Calculated properties

Formula & Symmetry & System & Method & Remark & Result \\
\hline
Mg$_3$S$_2$Te & #8 & - & HSE06+BSE & - & RI at 589 nm (incl. excitons) 2.408 \\
HfTiSnSe$_2$S$_4$ & #8 & - & GAM & doubtful & average electron effective mass 0.94 m_0 \\
ordered Zr$_{0.25}$Ti$_{0.75}$Se$_2$ & - & neutral Ti-site vacancy in a sheet, 36-atom simulation cell & DFT-r2SCAN & - & work function 6.02 eV \\
Li$_3$Ce$_2$C$_4$O$_{12}$F & #194 & - & SevenNet-0 (machine-learned potential) & - & V/N 11.3 Å3/atom \\
La$_5$CuBi$_3$ & #193 & Co dopant on a Cu site, sublattice concentration 1/4 & DFT-PBEsol & - & spin polarization near E$_F$ 0.13 %; maximum atom-resolved spin moment 0.042 μ_B \\
BiAt & #12 & - & rVV10 & - & calculated energy of the lowest unoccupied state relative to the highest occupied state 0.080 eV \\
La$_2$Y$_3$(0001) slab & #166 & 14.5 Å slab & DFT-PBEsol & - & mean density of states in a window of roughly ±0.2 eV centred on E$_F$ 1.792 states/eV per atom \\
TaW$_4$Al$_6$ & #38 & - & PET-OMAD-S (machine-learned potential) & - & V/N 15.2 Å3/atom \\
LiH$_2$N & #15 & free-standing 2D crystal, 1 ML & rVV10 & doubtful: two programs disagree under rVV10 & average electron effective mass 0.69 m_0 \\
Zr4Ti3N7 & P-1 & neutral Zr-on-Ti antisite (site 1 of 2), 28-atom cell & DFT-r2SCAN & - & mean density of states in a window of roughly ±0.4 eV centred on E$_F$ 0.367 states/eV per atom \\
La$_2$Y$_2$Ge$_2$O(100) slab & #139 & 6.8 Å slab & HISS & - & calculated E$_g$ 0.00 eV \\
In$_5$AlAs$_2$Sb$_4$ & #6 & Hf dopant on an In site (site 1 of 5), sublattice concentration 1/10 & DFT-r2SCAN & - & unit cell dimension a 7.805 angstrom; b-axis lattice constant 4.492 angstrom; c 10.96 angstrom; average distance from the dopant site to its 4 nearest neighbors 2.754 angstrom; change in average atomic volume 0.461 % \\
CoNi2Al2 & I4/mmm & - & DFT-r2SCAN & - & heat of formation -0.47 eV/atom \\
NbMo$_3$S$_4$Se$_4$ & #8 & free-standing 2D crystal, 1 ML & BEEF-vdW & - & calculated E$_g$ 0.00 eV \\
Pt7Ag2 & P-31m & (0001) surface, 13.8 Å film & DFT-PBEsol & - & mean density of states in a window of roughly ±0.2 eV centred on E$_F$ 1.252 states/eV per atom \\
Tl$_4$InI$_5$ & - & (010)-oriented film, around 10 Å in thickness & DFT-PBEsol & - & electron affinity 3.10 eV \\
Mn2Au10AlIn & I4/mmm & - & DFT (LDA) & doubtful: it includes the strain energy of another functional's geometry & heat of formation 0.00 eV/atom \\
Tl$_2$PdHgCl$_6$(010) slab & #12 & 10.2 Å slab & DFT-PBEsol & - & surface energy σ 0.18 J m-2 \\
Pt$_3$Cu$_7$ & #2 & neutral Pt-site vacancy (next to 10 Cu and 2 Pt), 30-atom supercell, Pt-rich conditions & DFT-PBEsol & - & energy of formation 1.68 eV \\
HfCo2P2 & P-3m1 & - & r2SCAN+rVV10 & - & mean density of states in a window of roughly ±0.2 eV centred on E$_F$ 0.734 states/eV per atom \\
RhCo$_2$Ni & #139 & - & SevenNet-l3i5 (machine-learned potential) & - & lowest zone-centre optic mode frequency (negative when imaginary) 143.2 cm-1 \\
zeta′-Au$_5$Sn & - & Nb dopant on an Au site (next to 10 Au and 2 Sn), sublattice concentration 1/20 & DFT-PBEsol & - & energy of substitution 0.16 eV \\
Ba$_2$Mg$_3$Ag & #166 & Sr dopant on a Ba site, sublattice concentration 1/8 & DFT-PBEsol & - & mean density of states in a window of roughly ±0.4 eV centred on E$_F$ 0.851 states/eV per atom \\
TiNbNi$_2$Zn$_2$ & #164 & - & DFT-PBEsol & - & heat of formation -0.31 eV/atom \\
SrCuP & #187 & Rb dopant on a Sr site, sublattice concentration 1/8 & r2SCAN+SOC & - & mean density of states in a window of roughly ±0.4 eV centred on E$_F$ 0.162 states/eV per atom \\
epsilon-FeSi & P213 & Rh substituting for Fe, 1 in 32 & DFT-PBEsol & - & net spin magnetization integrated over the cell 0.999 μ_B; maximum atom-resolved spin moment 0.145 μ_B \\
Pd$_2$Au$_2$AgCu$_2$(001) slab & #12 & 11.8 Å slab & HSEsol & - & mean density of states in a window of roughly ±0.2 eV centred on E$_F$ 0.226 states/eV per atom \\
MgSb2F8 & C2/m & - & SCAN & doubtful & harmonic average of the effective mass of holes over crystal directions 3.210 m_0 \\
Ti$_2$RuNi$_2$Al$_5$(101) slab & #123 & 5.7 Å slab & HISS & doubtful: it includes the strain energy of another functional's geometry & surface energy σ 2.50 J m-2 \\
Mg$_3$Ir$_2$CuIn$_3$(10$\bar{1}$0) slab & #189 & 19.8 Å slab & TM & - & calculated E$_g$ 0.00 eV \\
AcTlSe2 & R-3m & (11-20) surface, 4.5 Å film & DFT-HSE06 & - & mean nearest-neighbor separation 2.971 angstrom; slab thickness between the outermost nuclei 2.056 angstrom; shortest interatomic distance d$_{min}$ 2.931 angstrom \\
BaRh2B2 & I4/mmm & - & optB88-vdW & - & mean density of states in a window of roughly ±0.4 eV centred on E$_F$ 0.275 states/eV per atom \\